First-principles data

| Formula | Space group | System | Functional | Result |
|---|---|---|---|---|
| tetragonal Cd3Mg2Te5 | I-4m2, #119 | +0.8% [100] uniaxial strain | DFT (r2SCAN) | lowest optical phonon at the zone centre (negative if imaginary) 30.47 cm⁻¹; mean electronic relative permittivity 6.313; long-wavelength refractive index (mean over directions) 2.513 |
| orthorhombic MoZrTa2C4 | Pmmm, #47 | - | PET-OMat-S (machine-learned potential) | lowest optical phonon at the zone centre (negative if imaginary) 96.91 cm⁻¹ |
| tetragonal Ti8Si5C | I-4, #82 | - | PET-OMat-S (machine-learned potential) | lowest optical phonon at the zone centre (negative if imaginary) 97.43 cm⁻¹ |
| tetragonal dimanganese boride | I4/mcm, #140 | (100) biaxial strain, ε = +2% | MACE-MPA-0 (machine-learned potential) | lowest optical phonon at the zone centre (negative if imaginary) 52.49 cm⁻¹ |
| wurtzite-derived Zn2PN3 | - | - | DFT (PBEsol) | lowest optical phonon at the zone centre (negative if imaginary) 127.5 cm⁻¹; mean lattice thermal conductivity at 300 K 29.11 W/(m K); mean lattice thermal conductivity at 300 K with a single isotope of each element 30.57 W/(m K) |
| tetragonal HgPtTi | P4/nmm, #129 | shear strain of +1.2% between the [100] and [001] directions | DFT (r2SCAN) | lowest optical phonon at the zone centre (negative if imaginary) 41.56 cm⁻¹ |
| NbCu4 | I4/m | - | DFT (PBEsol) | lowest optical phonon at the zone centre (negative if imaginary) 133.3 cm⁻¹ |
| tetragonal MgNaAsO4 | I-4, #82 | at 20 GPa | PET-OMat-S (machine-learned potential) | lowest optical phonon at the zone centre (negative if imaginary) 200.8 cm⁻¹ |
| chalcopyrite silver gallium telluride | - | (110)-plane biaxial strain: +3%, cell clamped out of plane | DFT (r2SCAN) | lowest optical phonon at the zone centre (negative if imaginary) 33.41 cm⁻¹ |
| tetragonal SnCuNb4 | I422, #97 | in the Nb4CuGa lattice | DFT (PBEsol) | lowest optical phonon at the zone centre (negative if imaginary) 99.42 cm⁻¹ |
| orthorhombic AlGa3PAs3 | Pmm2, #25 | - | DFT (PBEsol) | lowest optical phonon at the zone centre (negative if imaginary) 70.97 cm⁻¹; mean lattice thermal conductivity at 300 K 25.47 W/(m K); mean lattice thermal conductivity at 300 K with a single isotope of each element 25.83 W/(m K) |
| monoclinic ZnLiRbS2 | C2/c, #15 | (100) biaxial strain, ε = +1.5% | DFT (PBEsol) | lowest optical phonon at the zone centre (negative if imaginary) 40.73 cm⁻¹; mean electronic relative permittivity 4.447; long-wavelength refractive index (mean over directions) 2.109 |